Calculated properties

compound & case & method & remark & ¹¹⁵In C_Q [MHz] \\
\hline
a-InGaZnO₄ obtained at a quenching rate of 3 K ps⁻¹ & In atom (bonded to 5 O at 2.00 to 2.28 Å), non-defective cell, melt-quench realization 2 & r²SCAN with semicore states & such values missed their lab check, which had only other elements; a learned potential made the glass & -354 \\